- ScClBr2 in C2/m: r²SCAN+rVV10 cell volume per atom 29 Å^3/atom